crystal, space group, system, experiment, functional, remark, result
SrCu2O3, Cmmm, -, -, DFT-r2SCAN, -, density of states N(E) averaged over approximately EF ± 0.2 eV 0.309 states/eV per atom
MgTl₂P₂, P6₃/mmc, -, -, DFT-PBEsol, -, K0 51 GPa
CsScS₂, P6₃/mmc, at 1 gigapascals, -, DD-RSH-CAM, -, theoretical electronic band gap 3.2 eV
NaGaGeSe4, I-4, -, -, MACE-MPA-0 (machine-learned potential), -, formation enthalpy -0.6 eV per atom
KSnBi, P6₃mc, -, -, PET-MAD-S 1.6 (machine-learned potential), -, C44 13.83 GPa; νH 0.235; longitudinal sound velocity vl (polycrystalline) 2.641 km/s; transverse acoustic velocity vT in polycrystalline form 1.554 km/s; Debye temperature (elastic) 151.9 K
Ni₆CuCo, P4/mmm, -, -, WC, doubtful: it includes the strain energy of another functional's geometry, formation enthalpy 0.0 eV per atom
ordered CdSiSb₀.₅P₀.₅As, C2, -, -, AM05, doubtful: it includes the strain energy of another functional's geometry, formation enthalpy -0.1 eV per atom
Ca3Ag2Ga, P4/mmm, -2% biaxial strain in the (100) plane, -, DFT-HSE06, -, volume per atom 25 Å³ per atom
Zr₄WGe₃, I4/mcm, -, -, vdW-DF3-opt1, -, density of states N(E) averaged over approximately EF ± 0.4 eV 0.598 states/eV per atom
zirconium dialuminide, P6₂22, -, "ZrAl2 (P63/mmc): band gap = 0 eV (a metal, no gap)", rev-vdW-DF2, -, theoretical electronic band gap 0.0 eV
red lead, Pbam, [100] axis strained uniaxially by -0.5%, -, DFT-PBEsol, -, harmonic mean of the directional hole effective masses 0.417 mₑ; E(ε) − E(0) 0.077 meV atom⁻¹; stress along the uniaxial loading direction (positive for tension) -0.297 GPa
tungsten diselenide, P6̄m2, -, -, TM, -, electron effective mass m* 0.50 mₑ